Q: What does PBEsol give for N5Nb2V3 in P-6m2?
A: The E_form is -1.3 eV atom⁻¹.

Task: estimate the PET-OMAD-S (machine-learned potential) result for Hg3S4Zn in R3m.
Answer: E_form -0.3 eV atom⁻¹

Q: What does PET-OMat-S (machine-learned potential) give for CuGePd2 in Pmmn?
A: The E_form is -0.3 eV atom⁻¹.

Q: What does PBEsol give for NbTaW4 in C2/m?
A: The E_form is -0.1 eV atom⁻¹.

Task: estimate the LDA result for C2H16B9N in P21 (remark: doubtful: it includes the strain energy of another functional's geometry).
Answer: E_form -0.1 eV atom⁻¹

Task: estimate the MS-B86bl result for Sn2CrTe6 in C2/m (remark: doubtful: it includes the strain energy of another functional's geometry).
Answer: E_form -0.2 eV atom⁻¹

Q: What does PBEsol give for TaCu in R-3m?
A: The E_form is 0.3 eV atom⁻¹.

Task: estimate the PET-OMat-S+D3(BJ) (machine-learned potential) result for CaGa2SSe3 in P1.
Answer: E_form -1.0 eV atom⁻¹